DFT results

HSE06 + spin-orbit coupling run on strontium silver arsenide SrAgAs in P63/mmc, mobile holes (h⁺) finished: thermopower S with 1e+18 carriers/cm³ at 600 K = 363 μV K⁻¹, thermopower S with 1e+19 carriers/cm³ at 600 K = 232 μV K⁻¹, thermopower S with 1e+20 carriers/cm³ at 600 K = 105 μV K⁻¹
r2SCAN + spin-orbit coupling run on Ca3Ir(CN)3 in P63/m, free carriers (electrons) (remark: The undoped crystal's own electrons and holes change the coefficient by 10 μV/K or more up to 10¹⁸ per cm³ at 900 K, and the second set's often at heavier doping and lower temperature too. Those values hang on the gap, and on giving electrons and holes the same relaxation time. r2SCAN usually makes a gap too narrow. HSE06 gives these bands a gap of 1.43 eV) finished: thermopower S with 1e+18 carriers/cm³ at 600 K = -552 μV K⁻¹, thermopower S with 1e+19 carriers/cm³ at 600 K = -356 μV K⁻¹, thermopower S with 1e+20 carriers/cm³ at 600 K = -171 μV K⁻¹, thermopower S with 1e+21 carriers/cm³ at 600 K = -50 μV K⁻¹